Simulation summary

Calculations on atomic Cl adsorbed on Pt(111), with a quarter layer of O in fcc hollows (2×2) (0.94/nm² coverage) with vdW-DF2 (remark: not checked against measurements) yield an E_slab+ads − E_slab − E_ads,free of -2.17 eV and an energy of adsorption from half an isolated Cl2 molecule of -1.03 eV.
With RPBE//rev-vdW-DF2, we obtain for CF3C(O)CCOH adsorbed on Ir(211) (remark: the same calculation in rev-vdW-DF2 missed its lab check) a chemisorption or physisorption energy (negative if bound) of -2.69 eV and an E_form using H2O, CH4, HF and H2 gases as references of 8.34 eV.
With r²SCAN+rVV10, we obtain for H2S adsorbed on fluorinated rutile TiO2(110), with 5.2 terminal F and 5.2 bridging F per nm² (coverage 0.87 per nm², intact) (remark: not checked against measurements; the gap nearly closes, so it's sensitive to the cell and method; depends on the slab's thickness; the surface is metastable, as it has a lower form) an E_slab+ads − E_slab − E_ads,free of -0.23 eV.
With vdW-DF2, we obtain for RuCpEt(CO)2 adsorbed on TiN(111), with a full layer of NH in the places of the next N (1.08 intact molecules per nm²) (remark: not checked against measurements; an idealized termination) an E_slab+ads − E_slab − E_ads,free of -0.63 eV.
With RPA+rSE@PBEsol//r²SCAN+rVV10, we obtain for NH3 adsorbed on diamond(100)-(2×1) with one H on each dimer atom (0.99 intact molecules per nm²) (remark: not checked against measurements) an E_slab+ads − E_slab − E_ads,free of -0.13 eV.
With HSE06-D3//r²SCAN+rVV10, we obtain for H2O/Si(100)-(2×1)-Br (one Br bonded to each dimer atom) (0.85 intact molecules per nm²) (remark: not checked against measurements) an E_slab+ads − E_slab − E_ads,free of -0.24 eV.
Calculations on SiH3(NEt2) adsorbed on a free monolayer of MoS2 (coverage 0.72 per nm², intact) with rev-vdW-DF2//r²SCAN+rVV10 (remark: not checked against measurements) yield an E_slab+ads − E_slab − E_ads,free of -0.50 eV.
With rev-vdW-DF2//r²SCAN+rVV10, we obtain for adsorbed OH on a fluorinated wz-ZnO (10-10) surface carrying 11.9 F atoms per nm² (0.75 intact molecules per nm²) (remark: not checked against measurements; the gap nearly closes, so it's sensitive to the cell and method; the surface is metastable, as it has a lower form; a bond of the surface opens) an E_slab+ads − E_slab − E_ads,free of -1.67 eV.
With r²SCAN+rVV10//rev-vdW-DF2, we obtain for cyclo-CH2CH2CH2CH2CH2 adsorbed on Mo(321) (remark: the same calculation in rev-vdW-DF2 missed its lab check) a chemisorption or physisorption energy (negative if bound) of -0.84 eV and an E_form using CH4 gas and H2 gas as references of 3.09 eV.
With vdW-DF2, we obtain for AlMeCl2 adsorbed on bare CoSi2(111), ending in a Si-Co-Si trilayer (0.91 intact molecules per nm²) (remark: not checked against measurements; counts from the monomer, though the vapour can be largely dimers; at best metastable, as a reacted form is lower in r2SCAN+rVV10) an E_slab+ads − E_slab − E_ads,free of -0.49 eV.
With rev-vdW-DF2, we obtain for SiMe3(NEt2) adsorbed on W(110), with half a layer of O in threefold hollows (2×1) (0.88 intact molecules per nm²) (remark: not checked against measurements) an E_slab+ads − E_slab − E_ads,free of -0.82 eV.
Calculations on atomic I adsorbed on Si-terminated C49-TiSi2(021) (axes a < c < b) with rev-vdW-DF2 (remark: this method missed its lab check) yield a chemisorption or physisorption energy (negative if bound) of -2.81 eV and an E_form using HI gas and H2 gas as references of -1.69 eV.
With optB88-vdW//rev-vdW-DF2, we obtain for SiHF3 on Si-terminated tetragonal MoSi2(112) (remark: the same calculation in rev-vdW-DF2 missed its lab check) a chemisorption or physisorption energy (negative if bound) of -0.29 eV and a formation energy (gas-phase references: HF, SiH4, H2) of -4.36 eV.
With rev-vdW-DF2, we obtain for HN(CH3)2 on Si-terminated tetragonal WSi2(112) (remark: this method missed its lab check) a chemisorption or physisorption energy (negative if bound) of -1.44 eV and a formation energy (gas-phase references: CH4, NH3, H2) of 0.45 eV.
Calculations on AlCl3 adsorbed on α-quartz SiO2(10-10) with 7.6 vicinal silanols per nm² (coverage 0.76 per nm², intact) with RPBE-D3//r²SCAN+rVV10 (remark: the same calculation in r2SCAN+rVV10 missed its lab check; counts from the monomer, though the vapour can be largely dimers) yield an E_slab+ads − E_slab − E_ads,free of -1.42 eV.
Calculations on HfCl4 adsorbed on fluorinated bixbyite In2O3(111), with 10.1 F per nm² (coverage 0.56 per nm², intact) with r²SCAN+rVV10 (remark: not checked against measurements; one of several forms of this termination; a bond of the surface opens) yield an E_slab+ads − E_slab − E_ads,free of -2.53 eV.
Calculations on CH3OH* on Rh(211) with optB88-vdW//rev-vdW-DF2 (remark: the same calculation in rev-vdW-DF2 missed its lab check) yield a chemisorption or physisorption energy (negative if bound) of -0.85 eV and a formation energy (gas-phase references: CH4, H2O, H2) of 0.30 eV.
With r²SCAN+rVV10, we obtain for EtSH adsorbed on bare Cu(111) (coverage 1.14 per nm², intact) (remark: this method missed its lab check) an E_slab+ads − E_slab − E_ads,free of -0.93 eV.
With r²SCAN+rVV10, we obtain for Pt(MeCp)Me3 adsorbed on β-Si3N4(0001) with 6.0 OH and 6.0 NH per nm² (0.67 intact molecules per nm²) (remark: not checked against measurements; the surface is metastable, as it has a lower form) an E_slab+ads − E_slab − E_ads,free of -0.65 eV.
Calculations on H2O adsorbed on chlorinated monoclinic HfO2(-111), with 2.3 terminal Cl and 6.9 bridging Cl per nm² (coverage 0.76 per nm², intact) with ωB97M-V//r²SCAN+rVV10 (remark: not checked against measurements) yield an E_slab+ads − E_slab − E_ads,free of -0.38 eV.
With ωB97M-V//r²SCAN+rVV10, we obtain for Pt(MeCp)Me3 adsorbed on amorphous Al2O3 with 7.2 F per nm² (0.90 intact molecules per nm²) (remark: not checked against measurements; one small patch, and a learned potential made the glass; the surface is metastable, as it has a lower form) an E_slab+ads − E_slab − E_ads,free of -1.15 eV.
Calculations on CH2NH on (010)-oriented NiSi with a mixed Ni/Si terminating layer (crystal axes chosen so that b < a < c) with r²SCAN+rVV10//rev-vdW-DF2 (remark: the same calculation in rev-vdW-DF2 missed its lab check) yield a chemisorption or physisorption energy (negative if bound) of -2.87 eV and a formation energy (gas-phase references: CH4, NH3, H2) of -0.19 eV.
Calculations on CH3C(O)NCH2* on Ru(0001) with rev-vdW-DF2 (remark: this method missed its lab check) yield a chemisorption or physisorption energy (negative if bound) of -2.92 eV and an E_form using CH4, NH3, H2O and H2 gases as references of 2.02 eV.
With r²SCAN+rVV10, we obtain for 3-hexyne adsorbed on Co(0001), with a full layer of H in fcc hollows (1.19 intact molecules per nm²) (remark: not checked against measurements; at best metastable, as a reacted form is lower in r2SCAN+rVV10) an E_slab+ads − E_slab − E_ads,free of -0.64 eV.